First-principles data

r2SCAN+D3(BJ) run on Bi5SbSe2Te7 (P3m1) (remark: doubtful: the gap is so narrow that the bands may be inverted) finished: effective mass of electrons = 0.30 mₑ
DFT-r2SCAN run on CsLiSO (P3m1) finished: effective mass of electrons = 0.68 mₑ
DFT-PBE run on CdMgSSe (P3m1), +0.5% biaxial strain in the (11-20) plane finished: effective mass of electrons = 0.17 mₑ
DFT-PBE run on ordered Sc0.4Ga0.2Al0.4N (#12), keeping the Sc2InAl2N5 lattice finished: effective mass of electrons = 0.49 mₑ
LAK run on ordered Si0.5Ge2.5N4 (#6) finished: effective mass of electrons = 0.30 mₑ
DFT (LDA) run on spinel Y2CdS4, +1.5% (001) biaxial strain finished: effective mass of electrons = 0.20 mₑ
SCAN run on ordered Ba0.5Sr0.5HfO3 (#123), +1% axial strain along [001] at fixed cross-section finished: effective mass of electrons = 0.48 mₑ
DFT-PBEsol run on Cs2LiGaCl6 (#166), keeping the Cs2LiScCl6 lattice finished: effective mass of electrons = 0.75 mₑ
DFT-PBE run on GaAl2N3 (#156) finished: effective mass of electrons = 0.27 mₑ
GFN1-xTB (tight binding) run on SnSi5C6 (#156), -1.5% (0001) biaxial strain finished: effective mass of electrons = 0.85 mₑ
RPBE+D3 run on AlBN2 (#115), +1% (110) biaxial strain finished: effective mass of electrons = 0.42 mₑ
DFT-PBE run on ordered PbHgSe1.5Te0.5 (#6) (remark: doubtful) finished: effective mass of electrons = 0.12 mₑ